Calculated properties

Within DFT-HSE06, ordered GaAs₀.₅Sb₀.₅ (Pmm2) is found to have a computed lowest direct band-gap energy E_dir of 0.540 eV. In experiments on GaAs0.5Sb0.5 (alloy, F-43m), the band gap is 0.81 eV.